Simulation summary

MS-B86bl predicts that hexagonal GaP ((112̄0) plane strained biaxially by +1.5%) has a strain-induced change in total energy of 6.370 meV atom⁻¹ and an average in-plane stress (σxx + σyy)/2 (tensile > 0) of 3.071 GPa.
optPBE-vdW gives HfSn3S6Te2 (P3m1) an electronic DOS in a window of about ±0.4 eV centered on the Fermi energy of 0.237 states/eV per atom.
DFT (PBEsol) predicts that Co5 Mo1 (Cmmm, #65) (lattice fixed to that of MoPd₅) (remark: doubtful) has a net magnetization of 1.02 μ_B/atom.
r2SCAN meta-GGA gives ordered K₁.₅Rb₀.₅GeAs₂ (Cm, #8) a lattice parameter a of 15.26 angstrom, a length of lattice vector b of 6.579 angstrom, a lattice constant c of 7.112 angstrom, a volumetric mass density of 3.397 g cm⁻³, an average nearest-neighbor distance of 2.858 angstrom and a β (conventional cell) of 117.5 °.
GW (G0W0 from r2SCAN) predicts that Zn3SSe2 (I-4m2) (+0.8% biaxial strain in the (001) plane) has a computed E_gap of 2.82 eV.
DFT-LDA predicts that ordered Ti₁.₅Zr₁.₅MoC₄ (P3m1, #156) has a computed E_gap of 0.00 eV.
HSE06 hybrid DFT gives Ir1 Rh1 V1 (P6₃/mmc, #194) a V/N of 13.5 Å³/atom.
r2SCAN+D3(BJ) predicts that Ga1 In2 Lu2 N5 (R3̄m, #166) has a formation energy of -0.86 eV/atom.
HSE06 hybrid DFT predicts that Ag3 Al1 Au3 Ga2 Y3 (Imm2, #44) has an electronic DOS in a window of about ±0.4 eV centered on the Fermi energy of 0.305 states/eV per atom.
HSEsol predicts that N1 Ru1 W2 (P6̄m2, #187) has an electronic DOS in a window of about ±0.2 eV centered on the Fermi energy of 0.382 states/eV per atom and a mean Fermi velocity ⟨vF⟩ of 5.248 10⁵ m/s.
HISS gives Au2 Cu2 S4 Ti1 (I4̄2m, #121) (remark: without LO-TO splitting) a maximum zone-center phonon frequency (no LO-TO splitting) of 414 cm-1.
r2SCAN meta-GGA gives Ag1 Li1 Se1 (Cmme, #67) a formation energy of -0.77 eV/atom.
DFT (PBEsol) gives Ca2Al4SeS7 (Pm) a B0 of 43 GPa.
r2SCAN meta-GGA predicts that ordered Sn₀.₂₅Si₀.₂₅Ge₀.₅ (P4̄m2, #115) ((001) plane strained biaxially by -1.5%) has a lattice parameter a of 4.049 angstrom, a lattice constant c of 5.922 angstrom, a volumetric mass density of 4.995 g cm⁻³, an average nearest-neighbor distance of 2.468 angstrom, a shortest Si–neighbor distance in the first coordination shell of 2.426 angstrom and a d_max from Si to its first coordination shell of 2.426 angstrom.
DFT (PBEsol) gives Ba2 Ca1 O8 Ta2 (R3̄m, #166) a formation energy of -2.95 eV/atom.
HSE06 hybrid DFT predicts that Au1 Ga1 Zn2 (P4/mmm, #123) (remark: without LO-TO splitting) has a maximum zone-center phonon frequency (no LO-TO splitting) of 200 cm-1.